Y3InN4 (I4/mmm) by PBEsol → elastic constant C33 297.3 GPa, elastic constant C44 113.7 GPa, Poisson's ratio (Hill average) 0.230, longitudinal speed of sound in a polycrystal 6.964 km/s, transverse speed of sound in a polycrystal 4.125 km/s, elastic Debye temperature 565.0 K
ZrTaSiGe (Pmm2) by revTPSS → computed band gap 0.00 eV
Ti3Nb2Al3 (P63/mcm), -1.5% (10-10) biaxial strain by PBEsol → lattice constant c 5.088 Å, density 5.100 g/cm³, mean distance to the nearest neighbour 2.633 Å, shortest distance from Ti to its first shell of neighbours 2.651 Å, longest distance from Ti to its first shell of neighbours 3.340 Å, strain normal to the (10-10) plane 1.593 %
InAuSb2 (R3m) by PET-MAD-S 1.6 (machine-learned potential) → volume 31.8 Å³/atom
MgZnSc4O8 (F-43m), on the lattice of MgZnGa4O8 by PBE → mean electron mass 0.77 m_e
tetragonal CuMnAs (P4/nmm) by PET-OMat-S (machine-learned potential) → energy of formation -0.02 eV/atom
ordered PtSn0.5Si0.5 (Pmc21) by PET-MAD-S 1.6 (machine-learned potential) → shear modulus (Hill average) 24.73 GPa, Young's modulus (Hill average) 67.66 GPa
nickel monogermanide (P63/mmc) by PBE → density of states within about 0.2 eV of the Fermi level 0.513 states/eV per atom, mean Fermi velocity 6.704 10⁵ m/s, energy relative to the Pnma structure 24.06 meV/atom
ordered NbSe1.5S0.5, ultrathin sheet, biaxial strain ε∥ = +0.75% by r2SCAN → density of states within about 0.2 eV of the Fermi level 0.731 states/eV per atom
IrOS (P3m1) by vdW-DF (remark: without LO-TO splitting) → top optical phonon 397 cm-1
ordered TiSi0.75Ge0.25 (P2/m), under 10 GPa by PBEsol → volume 13.6 Å³/atom
trinickel aluminide (Fm-3m), under 12 GPa by MACE-MPA-0 (machine-learned potential) (remark: without LO-TO splitting) → top optical phonon 343 cm-1
L12 NiAu3 by WC (remark: doubtful) → density of states within about 0.2 eV of the Fermi level 0.635 states/eV per atom
Li2SrNb2O7 (I4/mmm) by HSE06@PBE → computed smallest direct gap 3.940 eV
ordered In0.875Al0.125N (Pm) by r2SCAN → mean electron mass 0.05 m_e
ordered Hf0.25Zr0.5Ti0.25O2 (P2), P2 configuration, 25% heteroatomic pairs by WC (remark: doubtful: it includes the strain energy of another functional's geometry) → energy relative to the C222 order with 100% unlike pairs 0.570 meV/atom
In6PAs5 (P3m1) by MACE-MPA-0 (machine-learned potential) → elastic constant C44 18.71 GPa, Poisson's ratio (Hill average) 0.326, Vickers hardness (empirical estimate) 3.274 GPa, longitudinal speed of sound in a polycrystal 4.025 km/s, transverse speed of sound in a polycrystal 2.043 km/s, elastic Debye temperature 221.5 K
Li2TaAsO6 (P4/m) by MS2 (remark: doubtful) → hole mass (harmonic mean over directions) 1.778 m_e
Bi2Al4O9 (Pbam), +6.75% shear strain between [001] and [010] by HSE06@PBE → computed smallest direct gap 4.005 eV
TiTaMo4 (P2/m), -1.5% (001) biaxial strain by LDA → density of states within about 0.2 eV of the Fermi level 0.735 states/eV per atom, energy relative to the unstrained cell 7.560 meV/atom, mean in-plane stress, positive in tension -5.323 GPa
ordered BiTe0.5Se0.5 (P3m1) by LDA (remark: doubtful: it includes the strain energy of another functional's geometry) → energy of formation -0.24 eV/atom
SnPtS4 (P2/m), +1% (001) biaxial strain by PBE+D3(BJ) → volume 20.4 Å³/atom
HgPBr (Cm) by PBE+D3(BJ) → density of states within about 0.2 eV of the Fermi level 0.118 states/eV per atom
ordered Sc0.8Al0.2N (I4/mmm) by HSE06+D3(BJ)-ATM → computed band gap 1.07 eV